Calculated properties

Compound	Symmetry	Functional	Lowest optical-branch frequency at the BZ center (negative for an imaginary mode) [cm^-1]
Y3V3Tl2C2	P-4m2	PET-OMat-S (machine-learned potential)	64.44
O3-NaCoO2	-	DFT-PBE	188.3